When rhombohedral Li2TaNbO6 (R3, no. 146) (2/2 SL) is calculated with DFT (PBEsol), the hole conductivity effective mass (directional harmonic mean) is 2.148 m0.
We ran vdW-DF-cx on monoclinic ordered Hf0.5Zr0.5O2 (Pc, no. 7) (remark: doubtful) and found that its hole conductivity effective mass (directional harmonic mean) is 2.916 m0.
We ran DFT (PBE) on Cd3ZnS2Se2 (Pm) and found that its hole conductivity effective mass (directional harmonic mean) is 0.247 m0.
When tetragonal Sr2ZrTiO6 (P4/mmm, no. 123) (2/2 SL) is calculated with DFT (PBEsol) (remark: doubtful), the hole conductivity effective mass (directional harmonic mean) is 1.349 m0.
When β-cristobalite SiO2 (Fd-3m, no. 227) is calculated with r2SCAN meta-GGA (remark: doubtful), the hole conductivity effective mass (directional harmonic mean) is 1.542 m0.
When rhombohedral WTeO6 (R-3, no. 148) (1/1 SL) is calculated with DFT (PBEsol), the hole conductivity effective mass (directional harmonic mean) is 4.421 m0.
When rhombohedral Ag2TaNbO6 (R-3, no. 148) (1/1 SL) is calculated with DFT (PBEsol), the hole conductivity effective mass (directional harmonic mean) is 1.625 m0.
When monoclinic Pb2Sn2S2TeSe (Pm, no. 6) (2/2 SL) is calculated with DFT (PBE) (remark: doubtful), the hole conductivity effective mass (directional harmonic mean) is 0.275 m0.
When CsCl-type CsBr (Pm-3m) is calculated with r2SCAN+SOC, the hole conductivity effective mass (directional harmonic mean) is 1.151 m0.
When monoclinic LiCuClBr (Pm, no. 6) (1/1 SL) is calculated with DFT-LDA (remark: doubtful), the hole conductivity effective mass (directional harmonic mean) is 1.058 m0.
When rhombohedral Al2InGaP2As2 (R3m, no. 160) (1/1 SL) is calculated with DFT-LDA, the hole conductivity effective mass (directional harmonic mean) is 0.192 m0.
When monoclinic Fe2TeSeS2 (Pm, no. 6) (1/1 SL) is calculated with DFT (PBE) (remark: doubtful: the gap is so narrow that the bands may be inverted), the hole conductivity effective mass (directional harmonic mean) is 0.688 m0.